Formula & Space group & System & Functional & Ionization energy [eV] \\
\hline
monoclinic ordered Ga$_{0.5}$Al$_{0.5}$As & Cm, no. 8 & (010) surface, 6.0 Å thick film & DFT-PBEsol & 5.40 \\